DFT results

Task: estimate the PBEsol result for KInS [P21/m].
Answer: V/N 28.7 A^3/atom